DFT results

Si, sulfur on a lattice site (SSi), charge +1, spin 1/2, about C3v symmetry, nucleus: Si with 4 Si at 2.36 Å, 5.87 Å from the atom with the most spin, mean of 9 alike by hybrid DFT (HSE06) → atomic spin population (Voronoi partitioning) 0.006 electrons, l = 0 projected spin population in the atom's PAW sphere 0.001 electrons, p-orbital spin population in the atom's PAW sphere 0.001 electrons